DFT results

compound, space group, case, theory, result
tetragonal Cu2AlBS4, I-4, temperature: 100, Boltzmann equation in r²SCAN+rVV10, "average lattice thermal conductivity at 100 K from the Boltzmann transport equation with r2SCAN 35.35 W/(m K); smallest principal value of the lattice thermal conductivity tensor at 100 K from the Boltzmann transport equation with r²SCAN 33.42 W/(m K); κL,max/κL,min at 100 K (r2SCAN, BTE) 1.17; r2SCAN BTE mode-averaged phonon linewidth normalized by frequency at 100 K 0.47 %; r2SCAN BTE coherent share of κ_lat at 100 K 0.07 %"
tetragonal MgBeTe2, I-42d, temperature: 100, Boltzmann equation in r²SCAN+rVV10, "average lattice thermal conductivity at 100 K from the Boltzmann transport equation with r2SCAN 55.05 W/(m K); smallest principal value of the lattice thermal conductivity tensor at 100 K from the Boltzmann transport equation with r²SCAN 52.28 W/(m K); κL,max/κL,min at 100 K (r2SCAN, BTE) 1.08; r2SCAN BTE mode-averaged phonon linewidth normalized by frequency at 100 K 0.07 %"
orthorhombic MgGaF5, C2221, temperature: 100, Boltzmann equation in r²SCAN, "average lattice thermal conductivity at 100 K from the Boltzmann transport equation with r2SCAN 34.58 W/(m K); smallest principal value of the lattice thermal conductivity tensor at 100 K from the Boltzmann transport equation with r²SCAN 30.84 W/(m K); κL,max/κL,min at 100 K (r2SCAN, BTE) 1.32; r2SCAN BTE mode-averaged phonon linewidth normalized by frequency at 100 K 0.34 %; r2SCAN BTE coherent share of κ_lat at 100 K 0.20 %"